{"compound": "gaseous SnH(SiH3)", "system": "name: hydrido(silyl)tin", "method": "ωB97M-V//ωB97X-D3(BJ)", "Sn 5p AO contribution to the excess-electron MO (optimized anion) [%]": 93, "H 1s AO contribution to the excess-electron MO (optimized anion) [%]": 4, "root-mean-square (RMS) radius of the orbital occupied by the extra electron in the geometry-optimized anion [angstrom]": 2.1}
{"compound": "gaseous SnI2", "system": "name: tin diiodide", "method": "ωB97M-V//ωB97X-D3(BJ)", "Sn 5p AO contribution to the excess-electron MO (optimized anion) [%]": 84, "I 5p AO contribution to the excess-electron MO (optimized anion) [%]": 13, "root-mean-square (RMS) radius of the orbital occupied by the extra electron in the geometry-optimized anion [angstrom]": 2.2}
{"compound": "gaseous SnMeEt", "system": "name: ethyl(methyl)tin", "method": "ωB97M-V//ωB97X-D3(BJ)", "Sn 5p AO contribution to the excess-electron MO (optimized anion) [%]": 95, "root-mean-square (RMS) radius of the orbital occupied by the extra electron in the geometry-optimized anion [angstrom]": 2.3}
{"compound": "gaseous SnH2(NH2)", "system": "name: amidodihydridotin", "method": "ωB97M-V//ωB97X-D3(BJ)", "Sn 5p AO contribution to the excess-electron MO (optimized anion) [%]": 61, "Sn 5s AO contribution to the excess-electron MO (optimized anion) [%]": 22, "H 1s AO contribution to the excess-electron MO (optimized anion) [%]": 13, "root-mean-square (RMS) radius of the orbital occupied by the extra electron in the geometry-optimized anion [angstrom]": 1.9}
{"compound": "gaseous SnH3(OiPr)", "system": "name: trihydrido(isopropoxo)tin", "method": "ωB97M-V//ωB97X-D3(BJ)", "Sn 5p AO contribution to the excess-electron MO (optimized anion) [%]": 47, "Sn 5s AO contribution to the excess-electron MO (optimized anion) [%]": 17, "H 1s AO contribution to the excess-electron MO (optimized anion) [%]": 17, "O 2p AO contribution to the excess-electron MO (optimized anion) [%]": 13, "proportion of the added electron's orbital lying outside the occupied shells of the free atoms at the optimized anion geometry [%]": 4, "root-mean-square (RMS) radius of the orbital occupied by the extra electron in the geometry-optimized anion [angstrom]": 2.1}
{"compound": "gaseous SnMeBr", "system": "name: bromo(methyl)tin", "method": "ωB97M-V//ωB97X-D3(BJ)", "Sn 5p AO contribution to the excess-electron MO (optimized anion) [%]": 92, "Br 4p AO contribution to the excess-electron MO (optimized anion) [%]": 5, "root-mean-square (RMS) radius of the orbital occupied by the extra electron in the geometry-optimized anion [angstrom]": 2.1}
{"compound": "gaseous SnCl(NH2)2", "system": "name: diamidochlorotin", "method": "ωB97M-V//ωB97X-D3(BJ)", "Sn 5p AO contribution to the excess-electron MO (optimized anion) [%]": 35, "Sn 5s AO contribution to the excess-electron MO (optimized anion) [%]": 29, "N 2p AO contribution to the excess-electron MO (optimized anion) [%]": 18, "Cl 3p AO contribution to the excess-electron MO (optimized anion) [%]": 10, "root-mean-square (RMS) radius of the orbital occupied by the extra electron in the geometry-optimized anion [angstrom]": 2.0}
{"compound": "gaseous Sn(iPr)(NMe2)", "system": "name: (dimethylamido)(isopropyl)tin", "method": "ωB97M-V//ωB97X-D3(BJ)", "Sn 5p AO contribution to the excess-electron MO (optimized anion) [%]": 90, "N 2p AO contribution to the excess-electron MO (optimized anion) [%]": 5, "root-mean-square (RMS) radius of the orbital occupied by the extra electron in the geometry-optimized anion [angstrom]": 2.3}
{"compound": "gaseous SnH(OH)3", "system": "name: hydridotrihydroxotin", "method": "ωB97M-V//ωB97X-D3(BJ)", "Sn 5p AO contribution to the excess-electron MO (optimized anion) [%]": 33, "Sn 5s AO contribution to the excess-electron MO (optimized anion) [%]": 22, "O 2p AO contribution to the excess-electron MO (optimized anion) [%]": 20, "H 1s AO contribution to the excess-electron MO (optimized anion) [%]": 18, "proportion of the added electron's orbital lying outside the occupied shells of the free atoms at the optimized anion geometry [%]": 6, "root-mean-square (RMS) radius of the orbital occupied by the extra electron in the geometry-optimized anion [angstrom]": 2.1}
{"compound": "gaseous Sn(nBu)Cl2", "system": "name: butyldichlorotin", "method": "ωB97M-V//ωB97X-D3(BJ)", "Sn 5p AO contribution to the excess-electron MO (optimized anion) [%]": 34, "C 2p AO contribution to the excess-electron MO (optimized anion) [%]": 22, "Sn 5s AO contribution to the excess-electron MO (optimized anion) [%]": 21, "Cl 3p AO contribution to the excess-electron MO (optimized anion) [%]": 14, "root-mean-square (RMS) radius of the orbital occupied by the extra electron in the geometry-optimized anion [angstrom]": 2.2}
{"compound": "gaseous SnHF2", "system": "name: difluorohydridotin", "method": "ωB97M-V//ωB97X-D3(BJ)", "Sn 5p AO contribution to the excess-electron MO (optimized anion) [%]": 41, "Sn 5s AO contribution to the excess-electron MO (optimized anion) [%]": 25, "H 1s AO contribution to the excess-electron MO (optimized anion) [%]": 19, "F 2p AO contribution to the excess-electron MO (optimized anion) [%]": 12, "root-mean-square (RMS) radius of the orbital occupied by the extra electron in the geometry-optimized anion [angstrom]": 1.9}
{"compound": "gaseous SnMe2F", "system": "name: fluorodimethyltin", "method": "ωB97M-V//ωB97X-D3(BJ)", "Sn 5p AO contribution to the excess-electron MO (optimized anion) [%]": 44, "Sn 5s AO contribution to the excess-electron MO (optimized anion) [%]": 24, "C 2p AO contribution to the excess-electron MO (optimized anion) [%]": 17, "H 1s AO contribution to the excess-electron MO (optimized anion) [%]": 5, "F 2p AO contribution to the excess-electron MO (optimized anion) [%]": 4, "root-mean-square (RMS) radius of the orbital occupied by the extra electron in the geometry-optimized anion [angstrom]": 2.0}
{"compound": "gaseous Sn(NH2)", "system": "name: amidotin", "method": "ωB97M-V//ωB97X-D3(BJ)", "Sn 5p AO contribution to the excess-electron MO (optimized anion) [%]": 91, "N 2p AO contribution to the excess-electron MO (optimized anion) [%]": 6, "root-mean-square (RMS) radius of the orbital occupied by the extra electron in the geometry-optimized anion [angstrom]": 2.3}
{"compound": "gaseous SnMe3(NC4H8)", "system": "name: trimethyl(pyrrolidino)tin", "method": "ωB97M-V//ωB97X-D3(BJ)", "remark": "the ion is at best metastable", "Sn 5p AO contribution to the excess-electron MO (optimized anion) [%]": 36, "Sn 5s AO contribution to the excess-electron MO (optimized anion) [%]": 16, "N 2p AO contribution to the excess-electron MO (optimized anion) [%]": 14, "C 2p AO contribution to the excess-electron MO (optimized anion) [%]": 13, "H 1s AO contribution to the excess-electron MO (optimized anion) [%]": 6, "C 2s AO contribution to the excess-electron MO (optimized anion) [%]": 5}
{"compound": "gaseous SnH(OH)2", "system": "name: hydridodihydroxotin", "method": "ωB97M-V//ωB97X-D3(BJ)", "Sn 5p AO contribution to the excess-electron MO (optimized anion) [%]": 50, "Sn 5s AO contribution to the excess-electron MO (optimized anion) [%]": 26, "H 1s AO contribution to the excess-electron MO (optimized anion) [%]": 17, "O 2p AO contribution to the excess-electron MO (optimized anion) [%]": 5, "root-mean-square (RMS) radius of the orbital occupied by the extra electron in the geometry-optimized anion [angstrom]": 1.9}
{"compound": "gaseous SnF2", "system": "name: tin difluoride", "method": "ωB97M-V//ωB97X-D3(BJ)", "Sn 5p AO contribution to the excess-electron MO (optimized anion) [%]": 90, "F 2p AO contribution to the excess-electron MO (optimized anion) [%]": 7, "root-mean-square (RMS) radius of the orbital occupied by the extra electron in the geometry-optimized anion [angstrom]": 2.2}
{"compound": "gaseous Sn(OMe)2", "system": "name: dimethoxotin", "method": "ωB97M-V//ωB97X-D3(BJ)", "Sn 5p AO contribution to the excess-electron MO (optimized anion) [%]": 92, "O 2p AO contribution to the excess-electron MO (optimized anion) [%]": 5, "root-mean-square (RMS) radius of the orbital occupied by the extra electron in the geometry-optimized anion [angstrom]": 2.2}
{"compound": "gaseous SnH(NH2)3", "system": "name: triamidohydridotin", "method": "ωB97M-V//ωB97X-D3(BJ)", "remark": "the ion is at best metastable", "Sn 5p AO contribution to the excess-electron MO (optimized anion) [%]": 34, "N 2p AO contribution to the excess-electron MO (optimized anion) [%]": 21, "Sn 5s AO contribution to the excess-electron MO (optimized anion) [%]": 19, "H 1s AO contribution to the excess-electron MO (optimized anion) [%]": 18, "proportion of the added electron's orbital lying outside the occupied shells of the free atoms at the optimized anion geometry [%]": 6, "root-mean-square (RMS) radius of the orbital occupied by the extra electron in the geometry-optimized anion [angstrom]": 2.2}
{"compound": "gaseous Sn(hmds)", "system": "name: (bis(trimethylsilyl)amido)tin", "method": "ωB97M-V//ωB97X-D3(BJ)", "Sn 5p AO contribution to the excess-electron MO (optimized anion) [%]": 93, "N 2p AO contribution to the excess-electron MO (optimized anion) [%]": 5, "root-mean-square (RMS) radius of the orbital occupied by the extra electron in the geometry-optimized anion [angstrom]": 2.2}